{"compound": "Mo2 O6 Ta1 Ti1", "space_group": "R3", "system": "using the TiVMo2O6 cell parameters", "method": "PBEsol", "remark": "doubtful: it relaxed to a cell whose proportions differ from the given one's by over 8%", "lowest Γ-point phonon frequency excluding acoustic modes (imaginary reported as negative) [cm⁻¹]": 66.08}
{"compound": "Ba1 Mg1 Si1 Sn2", "space_group": "I-4m2", "method": "PBEsol", "lowest Γ-point phonon frequency excluding acoustic modes (imaginary reported as negative) [cm⁻¹]": 27.12}
{"compound": "Lu1 S2", "space_group": "C2/m", "method": "r²SCAN", "lowest Γ-point phonon frequency excluding acoustic modes (imaginary reported as negative) [cm⁻¹]": 68.46, "mean high-frequency relative permittivity": 6.476, "mean long-wavelength refractive index": 2.545}
{"compound": "Li7 O6 Ta1", "space_group": "R3", "system": "ε_[0001] = +1.2%, uniaxial", "method": "r²SCAN", "lowest Γ-point phonon frequency excluding acoustic modes (imaginary reported as negative) [cm⁻¹]": 189.6, "mean high-frequency relative permittivity": 3.236, "mean long-wavelength refractive index": 1.799, "extraordinary minus ordinary refractive index": 0.048}
{"compound": "LaLuY2O6", "space_group": "Pm", "system": "-1% uniaxial strain along [100]", "method": "PBEsol", "lowest Γ-point phonon frequency excluding acoustic modes (imaginary reported as negative) [cm⁻¹]": 81.26, "mean high-frequency relative permittivity": 4.663, "mean long-wavelength refractive index": 2.159}
{"compound": "Ca1 F1 H2 Rb1", "space_group": "P4/mmm", "method": "r²SCAN", "lowest Γ-point phonon frequency excluding acoustic modes (imaginary reported as negative) [cm⁻¹]": 71.97, "mean high-frequency relative permittivity": 2.643, "mean long-wavelength refractive index": 1.626, "extraordinary minus ordinary refractive index": -0.032}
{"compound": "Ga2Te3", "space_group": "I41md", "system": "+0.75% biaxial strain in the (001) plane", "method": "PBEsol", "lowest Γ-point phonon frequency excluding acoustic modes (imaginary reported as negative) [cm⁻¹]": 26.14}
{"compound": "In2 N1 P1", "space_group": "P3m1", "system": "pressurized to 1 GPa", "method": "PET-OMAD-S (machine-learned potential)", "lowest Γ-point phonon frequency excluding acoustic modes (imaginary reported as negative) [cm⁻¹]": 29.47}
{"compound": "NbCo2Cu", "space_group": "Fm-3m", "system": "-1.5% biaxial strain in the (001) plane", "method": "PET-OMAD-S (machine-learned potential)", "lowest Γ-point phonon frequency excluding acoustic modes (imaginary reported as negative) [cm⁻¹]": 190.0}
{"compound": "La1 Li1 S2", "space_group": "I41/amd", "method": "PBEsol", "lowest Γ-point phonon frequency excluding acoustic modes (imaginary reported as negative) [cm⁻¹]": 57.31, "mean high-frequency relative permittivity": 6.056, "mean long-wavelength refractive index": 2.461, "extraordinary minus ordinary refractive index": -0.042}
{"compound": "Heusler ZrPd2Al", "system": "(001) biaxial strain, ε = +1%", "method": "HSE06", "lowest Γ-point phonon frequency excluding acoustic modes (imaginary reported as negative) [cm⁻¹]": 42.06}
{"compound": "As1 B5 N2 P2", "space_group": "I-4m2", "system": "pressurized to 2.5 GPa", "method": "r²SCAN", "lowest Γ-point phonon frequency excluding acoustic modes (imaginary reported as negative) [cm⁻¹]": 171.4}
{"compound": "Cu1 O6 Sc3", "space_group": "P-1", "method": "PBEsol", "lowest Γ-point phonon frequency excluding acoustic modes (imaginary reported as negative) [cm⁻¹]": 146.8}
{"compound": "zinc-blende MgSe", "system": "(001) biaxial strain, ε = +2.4%", "method": "PBEsol", "lowest Γ-point phonon frequency excluding acoustic modes (imaginary reported as negative) [cm⁻¹]": 258.0, "lattice thermal conductivity (κ_xx + κ_yy + κ_zz)/3 at room temperature [W m⁻¹ K⁻¹]": 18.42, "κ_lat ⊥ c at room temperature [W m⁻¹ K⁻¹]": 18.63, "c-axis lattice thermal conductivity at room temperature [W m⁻¹ K⁻¹]": 18.01, "average κ_L at room temperature (isotopically pure) [W m⁻¹ K⁻¹]": 19.74}
{"compound": "Au2 B1", "space_group": "P63/mmc", "method": "PBEsol", "lowest Γ-point phonon frequency excluding acoustic modes (imaginary reported as negative) [cm⁻¹]": 44.45}
{"compound": "Ba3 La4 O9", "space_group": "R3", "method": "r²SCAN", "lowest Γ-point phonon frequency excluding acoustic modes (imaginary reported as negative) [cm⁻¹]": 43.70, "mean high-frequency relative permittivity": 3.965, "mean long-wavelength refractive index": 1.991, "extraordinary minus ordinary refractive index": -0.014}
{"compound": "Br4 In1 Na2 Tl1", "space_group": "P2/m", "system": "ε_[100] = -3%, uniaxial", "method": "HSE06", "lowest Γ-point phonon frequency excluding acoustic modes (imaginary reported as negative) [cm⁻¹]": 25.85}
{"compound": "As1 Ga1 Ge1 Te1", "space_group": "P3m1", "method": "rev-vdW-DF2", "lowest Γ-point phonon frequency excluding acoustic modes (imaginary reported as negative) [cm⁻¹]": 50.21}
{"compound": "Mg1 S2 Zn1", "space_group": "I-42d", "method": "PBEsol", "lowest Γ-point phonon frequency excluding acoustic modes (imaginary reported as negative) [cm⁻¹]": 94.52, "lattice thermal conductivity (κ_xx + κ_yy + κ_zz)/3 at room temperature [W m⁻¹ K⁻¹]": 12.97, "κ_lat ⊥ c at room temperature [W m⁻¹ K⁻¹]": 12.89, "c-axis lattice thermal conductivity at room temperature [W m⁻¹ K⁻¹]": 13.11, "average κ_L at room temperature (isotopically pure) [W m⁻¹ K⁻¹]": 13.35}
{"compound": "N6 Zn1", "space_group": "P21/c", "system": "ε_[010] = +1.5%, uniaxial", "method": "PET-OMAD-S+D3(BJ) (machine-learned potential)", "lowest Γ-point phonon frequency excluding acoustic modes (imaginary reported as negative) [cm⁻¹]": 29.09}
{"compound": "stannite Cu2CdSnSe4", "system": "(100) biaxial strain, ε = -3.6%", "method": "LDA", "lowest Γ-point phonon frequency excluding acoustic modes (imaginary reported as negative) [cm⁻¹]": 35.04}
{"compound": "TiIn", "space_group": "P4/mmm", "system": "on the lattice of MnIn", "method": "MACE-MPA-0 (machine-learned potential)", "lowest Γ-point phonon frequency excluding acoustic modes (imaginary reported as negative) [cm⁻¹]": 187.4}
{"compound": "Cs1 Lu1 Se1 Te1", "space_group": "R3m", "method": "PET-MAD-S 1.6 (machine-learned potential)", "lowest Γ-point phonon frequency excluding acoustic modes (imaginary reported as negative) [cm⁻¹]": 52.60}
{"compound": "Ca1 O2", "space_group": "C2/c", "system": "+3% strain along [010], no Poisson relaxation", "experiment": "unstrained Ca1 O2 (tetragonal, I4/mmm): refractive index = 1.895 (at 589 nm)", "method": "r²SCAN", "lowest Γ-point phonon frequency excluding acoustic modes (imaginary reported as negative) [cm⁻¹]": 164.3, "mean high-frequency relative permittivity": 3.173, "mean long-wavelength refractive index": 1.781}